First-principles data

| Crystal | Symmetry | Case | Method | Remark | Result |
|---|---|---|---|---|---|
| IrIn6 | P4/mmm | at 4 GPa | r2SCAN | doubtful | average DOS within approximately ±0.2 eV of the Fermi level 0.441 states/eV per atom |
| trigonal MgYAu₂Cd₂ | P-3m1 | - | HSE12 | - | average DOS within approximately ±0.2 eV of the Fermi level 0.372 states/eV per atom |
| antiperovskite La₃InO | Pm-3m | uniaxial strain ∥ [110]: +0.75% | r2SCAN | - | average DOS within approximately ±0.2 eV of the Fermi level 0.591 states/eV per atom; ΔE vs. the undeformed cell 0.469 meV atom⁻¹; σ (uniaxial, tension positive) 0.739 GPa |
| tetragonal Lu₂SiSe | P4/mmm | - | PBEsol | - | average DOS within approximately ±0.2 eV of the Fermi level 0.201 states/eV per atom; average electron speed at the Fermi level 5.947 10⁵ m/s; GH 49.77 GPa; E_Hill 124.2 GPa; elastic constant C11 134.8 GPa; elastic constant C12 89.21 GPa |
| tetragonal Zn₅InGe | P4/mmm | - | mBEEF | - | average DOS within approximately ±0.2 eV of the Fermi level 0.312 states/eV per atom |
| tetragonal CoAl₃ | P4/mmm | at the lattice parameters of TiAl₃ | HSE06 | - | average DOS within approximately ±0.2 eV of the Fermi level 0.269 states/eV per atom; average electron speed at the Fermi level 9.313 10⁵ m/s |
| VHfS4 | P-6m2 | on the lattice of WHfS4 | r²SCAN+rVV10 | - | average DOS within approximately ±0.2 eV of the Fermi level 0.088 states/eV per atom; spin polarisation in the vicinity of the Fermi level 59.05 %; max. atomic spin moment ms 1.122 μB |
| monoclinic Cu₂Au₂Ag | C2/c | biaxially strained by +1.5% in the (001) plane, cell otherwise fixed | PBEsol | - | average DOS within approximately ±0.2 eV of the Fermi level 0.283 states/eV per atom; ΔE vs. the undeformed cell 6.865 meV atom⁻¹; average in-plane normal stress (+ tensile, − compressive) 4.715 GPa |
| monoclinic In₃AlN₃As | Cm | at the lattice parameters of Ga₃AlN₃As | r2SCAN | - | average DOS within approximately ±0.2 eV of the Fermi level 0.076 states/eV per atom |
| trigonal NbVN₂ | P3m1 | at the lattice parameters of NbAlN₂ | rVV10 | - | average DOS within approximately ±0.2 eV of the Fermi level 0.687 states/eV per atom; average electron speed at the Fermi level 2.551 10⁵ m/s |
| trigonal PdAuCoSn₂ | P3m1 | - | BLYP | - | average DOS within approximately ±0.2 eV of the Fermi level 0.717 states/eV per atom |
| tetragonal Hf₃ZrCN₃ | P4/mmm | - | PBEsol | - | average DOS within approximately ±0.2 eV of the Fermi level 0.283 states/eV per atom; GH 178.4 GPa; E_Hill 438.8 GPa; elastic constant C11 495.5 GPa; elastic constant C12 206.1 GPa; elastic constant C13 108.0 GPa |